Calculated properties

We ran hybrid DFT (HSE06) on a Si dangling bond (backed by three Si) with added H near the interface of HfO2/SiO2 on Si(001) (top interface SiO$_{2}$/Si(001), no. 1, 0.6 Å on the Si side) (remark: one site in one model; a lower structure may be missing; this method missed its lab check) and found that its energy released on trapping interstitial hydrogen from 6.5 Å inside the silicon (positive if bound, Fermi energy at the silicon valence band top) is 2.02 eV, its E$_{bind}$ w.r.t. interstitial H lying 6.5 Å into the Si (mid-gap Fermi energy in Si, positive for exothermic binding) is 2.58 eV and its BE vs. interstitial H at depth 6.5 Å in Si (E$_{F}$ at Si CB edge, positive = bound) is 2.16 eV.